{"formula": "Ti diffusion along the Σ19 (331)[1-10] symmetric tilt grain boundary in fcc Al", "xc": "r2SCAN", "remark": "this method missed its lab check", "segregation energy from its most stable site in bulk Al (negative if bound) [eV]": -0.08}